First-principles data

Formula & Space group & Case & Functional & Remark & Result \\
\hline
BiZn & Pbca & +1.6% biaxial strain parallel to (001), zero out-of-plane strain & PBEsol & - & density of states within about 0.4 eV of the Fermi level 0.164 states/eV per atom; energy relative to the unstrained cell 4.020 meV/atom; mean in-plane stress, positive in tension 1.596 GPa \\
AuLi$_{4}$Pb$_{4}$Pd$_{3}$ & C222 & - & PBE & - & density of states within about 0.4 eV of the Fermi level 0.322 states/eV per atom \\
In & C2/m & - & RPBE & - & density of states within about 0.4 eV of the Fermi level 0.497 states/eV per atom \\
AlBSb2 & P-6m2 & - & LDA & - & density of states within about 0.4 eV of the Fermi level 0.434 states/eV per atom \\
Ta2MoCo9 & R-3m & - & PBEsol & - & density of states within about 0.4 eV of the Fermi level 0.981 states/eV per atom \\
Fe$_{3}$Ni$_{3}$Se$_{8}$ & C2/m & - & r2SCAN & - & density of states within about 0.4 eV of the Fermi level 0.586 states/eV per atom; spin polarisation near the Fermi level -26.23 %; largest spin moment on one atom 2.205 μB \\
ordered PtGe$_{0.25}$Si$_{0.75}$ & Cmc2$_{1}$ & (001) in-plane biaxial strain of +1% & r2SCAN & - & density of states within about 0.4 eV of the Fermi level 0.253 states/eV per atom; energy relative to the unstrained cell 2.647 meV/atom; mean in-plane stress, positive in tension 2.775 GPa \\
AgO$_{3}$Ru & Fd$\bar{3}$m & - & r2SCAN & - & density of states within about 0.4 eV of the Fermi level 0.710 states/eV per atom \\
Be12V & I4/mmm & - & PBE & - & density of states within about 0.4 eV of the Fermi level 0.220 states/eV per atom; spin polarisation near the Fermi level -1.22 %; largest spin moment on one atom 0.427 μB \\
O$_{4}$Zn$_{3}$ & Fd$\bar{3}$m & constrained to the Ni$_{3}$O$_{4}$ lattice & PBEsol & - & density of states within about 0.4 eV of the Fermi level 0.741 states/eV per atom \\
Sr2HfRuO6 & P4/mbm & - & PBEsol & - & density of states within about 0.4 eV of the Fermi level 0.283 states/eV per atom; spin polarisation near the Fermi level -35.26 %; largest spin moment on one atom 1.029 μB \\
N$_{6}$Nb$_{5}$ & P6$_{3}$/mcm & - & LAK & - & density of states within about 0.4 eV of the Fermi level 0.312 states/eV per atom \\
CsMn$_{2}$P$_{2}$ & I4/mmm & non-spin-polarized & PBEsol & - & density of states within about 0.4 eV of the Fermi level 1.367 states/eV per atom; energy relative to the ferromagnetic start 218.6 meV per Mn atom \\
WMo3N4 & P63mc & +1% biaxial strain in the (0001) plane & WC & - & density of states within about 0.4 eV of the Fermi level 0.388 states/eV per atom \\
S$_{3}$W & P6/mmm & - & LDA & - & density of states within about 0.4 eV of the Fermi level 0.555 states/eV per atom \\
N$_{6}$Nb$_{2}$TiZr$_{3}$ & Pm & uniaxial ε_[100] = +3%, ε$_{⊥}$ = 0 & PBE & - & density of states within about 0.4 eV of the Fermi level 0.393 states/eV per atom; energy relative to the unstrained cell 12.51 meV/atom; uniaxial stress, positive in tension 11.72 GPa \\
ordered Ta$_{0.5}$Nb$_{0.5}$N & P321 & +1.5% [1$\bar{1}$00] uniaxial strain & PBEsol & - & density of states within about 0.4 eV of the Fermi level 0.125 states/eV per atom; energy relative to the unstrained cell 3.228 meV/atom; uniaxial stress, positive in tension 6.265 GPa \\
Co4NiSi10 & R-3m & +0.8% biaxial strain in the (10-10) plane & PBEsol & - & density of states within about 0.4 eV of the Fermi level 0.275 states/eV per atom \\
IrCo & R-3m & -1.6% biaxial strain in the (0001) plane & WC & - & density of states within about 0.4 eV of the Fermi level 1.262 states/eV per atom; largest spin moment on one atom 1.379 μB \\
N$_{6}$Ti$_{5}$Zr & P$\bar{3}$m1 & - & LAK & - & density of states within about 0.4 eV of the Fermi level 0.408 states/eV per atom \\
PtSn$_{4}$ & Ccce & - & LDA & - & density of states within about 0.4 eV of the Fermi level 0.343 states/eV per atom \\
AuCoP$_{2}$Ti$_{2}$ & Pmn2$_{1}$ & constrained to the Mn$_{2}$CoAuP$_{2}$ lattice & PBE & - & density of states within about 0.4 eV of the Fermi level 0.785 states/eV per atom \\
ordered Ta$_{0.5}$Nb$_{0.5}$Si$_{2}$ & P2 & under +2.25% shear between [001] and [100] & PBEsol & - & density of states within about 0.4 eV of the Fermi level 0.307 states/eV per atom; energy relative to the unstrained cell 3.286 meV/atom; shear stress 3.237 GPa \\
Mo$_{2}$NbS$_{8}$Ta & Pm & -3.6% [010] uniaxial strain & GFN1-xTB (tight binding) & - & density of states within about 0.4 eV of the Fermi level 0.542 states/eV per atom; energy relative to the unstrained cell 10.69 meV/atom; uniaxial stress, positive in tension -6.271 GPa \\
Al$_{3}$B$_{3}$PSb$_{5}$ & P3m1 & - & LDA & - & density of states within about 0.4 eV of the Fermi level 0.108 states/eV per atom \\
Al3B5As8 & Pm & - & LDA & - & density of states within about 0.4 eV of the Fermi level 0.235 states/eV per atom \\
Hf$_{6}$N$_{8}$TaZr & Fmm2 & (100) in-plane biaxial strain of +1% & PBEsol & - & density of states within about 0.4 eV of the Fermi level 0.275 states/eV per atom; energy relative to the unstrained cell 4.273 meV/atom; mean in-plane stress, positive in tension 6.121 GPa \\
CoO$_{2}$Zn & P3m1 & +2.4% biaxial strain parallel to (0001), zero out-of-plane strain & PBEsol & doubtful & density of states within about 0.4 eV of the Fermi level 0.516 states/eV per atom; spin polarisation near the Fermi level -86.25 % \\
SnSi2C3 & Cm & on the lattice of GeSi2C3 & rSCAN & - & density of states within about 0.4 eV of the Fermi level 0.291 states/eV per atom \\
Ge2SbGaTe5 & P3m1 & P3m1 order with 10% unlike pairs & LDA & - & density of states within about 0.4 eV of the Fermi level 0.329 states/eV per atom; energy relative to the P3m1 order with 20% unlike pairs 6.375 meV/atom \\
Hf$_{2}$N$_{3}$V & Immm & ferromagnetic (110) planes stacked antiferromagnetically & PBEsol & - & density of states within about 0.4 eV of the Fermi level 0.487 states/eV per atom; largest spin moment on one atom 0.741 μB; energy relative to the ferromagnetic start 9.88 meV per V atom \\
Bi & P4/nmm & - & PBEsol & - & density of states within about 0.4 eV of the Fermi level 0.568 states/eV per atom \\